RPBE predicts that cluster of 4 Nb atoms on Ir(111) (unreacted with the surface) (remark: the same calculation in r2SCAN+rVV10 missed its lab check) has an energy of the heaped or upright form less the flat-lying form of 1.09 eV.
rev-vdW-DF2 predicts that Re_3 supported on CH3-passivated Si(111), every top-layer Si atom capped by a single CH3 (unreacted with the surface) (remark: the same calculation in r2SCAN+rVV10 missed its lab check; rests on an intact structure that is metastable against reacting with the surface; the flat form may be barely stable, or a saddle) has an energy of the heaped or upright form less the flat-lying form of -0.50 eV.
DFT-PBEsol gives a 5-atom Pd cluster on bare TaC(100) (unreacted with the surface) (remark: the same calculation in r2SCAN+rVV10 missed its lab check) an energy of the heaped or upright form less the flat-lying form of -0.02 eV.
rev-vdW-DF2 gives Sb_5 on hydroxylated monoclinic HfO2(-111), terminal OH density 2.3 nm⁻², bridging OH density 2.3 nm⁻² (unreacted with the surface) (remark: the same calculation in r2SCAN+rVV10 missed its lab check) an energy of the heaped or upright form less the flat-lying form of -1.62 eV.
r²SCAN+rVV10 predicts that a 5-atom Co cluster on α-cristobalite SiO2(101) with 2.4 OSiMe3 and 2.4 OH per nm² (unreacted with the surface) (remark: this method missed its lab check; may include a change of the surface itself; an atom lies within the surface; rests on an intact structure that is metastable against reacting with the surface; the flat form may be barely stable, or a saddle; the flat form isn't level) has an energy of the heaped or upright form less the flat-lying form of -1.44 eV.
RPBE gives Sb_n (n = 4) on O-precovered Ru(0001) (¼ ML O in hcp hollows, 2×2 periodicity) (unreacted with the surface) (remark: the same calculation in r2SCAN+rVV10 missed its lab check) an energy of the heaped or upright form less the flat-lying form of 1.52 eV.
HSE06+D3(BJ)//r²SCAN+rVV10 gives a 4-atom Fe cluster on β-Si3N4(10-10) with 4.5 NH2 and 4.5 NH per nm² (unreacted with the surface) (remark: the same calculation in r2SCAN+rVV10 missed its lab check; an atom lies within the surface; rests on an intact structure that is metastable against reacting with the surface; the flat form may be barely stable, or a saddle; the flat form isn't level) an energy of the heaped or upright form less the flat-lying form of -0.35 eV.
HSE06+D3(BJ)//r²SCAN+rVV10 gives a 2-atom Zn cluster on bare wurtzite ZnO(10-10) (unreacted with the surface) (remark: the same calculation in r2SCAN+rVV10 missed its lab check) an energy of the heaped or upright form less the flat-lying form of 0.38 eV.
HSE06+D3(BJ)//r²SCAN+rVV10 predicts that a 2-atom zinc nucleus on the surface of monolayer MoTe2 (unreacted with the surface) (remark: the same calculation in r2SCAN+rVV10 missed its lab check) has an energy of the heaped or upright form less the flat-lying form of 0.29 eV.
HSE06+D3(BJ)//r²SCAN+rVV10 predicts that Bi_4 cluster on the clean GaAs(110) surface (unreacted with the surface) (remark: the same calculation in r2SCAN+rVV10 missed its lab check) has an energy of the heaped or upright form less the flat-lying form of 0.82 eV.
rev-vdW-DF2 gives a 3-atom zinc cluster supported on monolayer SnS2 in the 1T phase (unreacted with the surface) (remark: the same calculation in r2SCAN+rVV10 missed its lab check; the flat form isn't level) an energy of the heaped or upright form less the flat-lying form of 0.00 eV.
rev-vdW-DF2 gives Mg_6 cluster on the clean InP(110) surface (unreacted with the surface) (remark: the same calculation in r2SCAN+rVV10 missed its lab check; a larger cell may hold a lower, longer shape; the flat form isn't level) an energy of the heaped or upright form less the flat-lying form of 0.53 eV.
DFT-PBEsol predicts that the Ag_5 cluster on W(110) with a 1/2 ML (2×1) O overlayer in threefold hollows (unreacted with the surface) (remark: the same calculation in r2SCAN+rVV10 missed its lab check; a larger cell may hold a lower, longer shape; the flat form isn't level) has an energy of the heaped or upright form less the flat-lying form of -0.25 eV.
r²SCAN+rVV10 gives a 6-atom antimony cluster supported on monolayer PtSe2 in the 1T phase (unreacted with the surface) (remark: this method missed its lab check; the flat form isn't level) an energy of the heaped or upright form less the flat-lying form of -1.81 eV.
RPBE predicts that a 2-atom Bi cluster on θ-TaN(0001), with a full layer of NH in the places of the next N (unreacted with the surface) (remark: the same calculation in r2SCAN+rVV10 missed its lab check; an idealized termination) has an energy of the heaped or upright form less the flat-lying form of 0.02 eV.
DFT-PBEsol gives iridium cluster (n = 5) on a bare monoclinic-phase WO3(001) substrate (unreacted with the surface) (remark: the same calculation in r2SCAN+rVV10 missed its lab check; the flat form isn't level) an energy of the heaped or upright form less the flat-lying form of -1.53 eV.